DFT results

an isolated slab with 6 metal-atom layers built from bulk ferroelectric Pca21 HfO2 in the (100) orientation (polar axis c, with 1 × (O added as a peroxide) on each face per 25 Å² cell) was studied in one-shot HSE06 on r2SCAN+rVV10 orbitals and geometries (remark: this method missed its lab check; the k-mesh can miss a band edge), where its mean bulk-based ionization potential (IP) of the top and bottom surfaces equals 8.57 eV.
Within one-shot HSE06 on r2SCAN+rVV10 orbitals and geometries, an isolated slab with 6 metal-atom layers built from bulk ferroelectric Pca21 ZrO2 in the (100) orientation (polar axis c, at -3% biaxial strain, bare) (remark: not checked against measurements; the k-mesh can miss a band edge) is found to have an average ionization potential of the two surfaces of 8.62 eV, a χ (mean of both faces) of 3.19 eV and a theoretical Eg (counting any surface states) of 5.43 eV.
Within r2SCAN+rVV10, a free-standing (-111) film of 5 cation layers cut from monoclinic (P21/c) Hf0.5Zr0.5O2 (Hf and Zr in alternate planes, with 4 × (O added as a peroxide) on each face per 44 Å² cell) (remark: the same calculation in HSE06 missed its lab check; the k-mesh can miss a band edge) is found to have an ionization energy (IE) from the bulk VBM to the higher of the two faces' vacuum levels of 8.90 eV and an IE from the bulk valence band edge (lower-E_vac face) of 8.85 eV.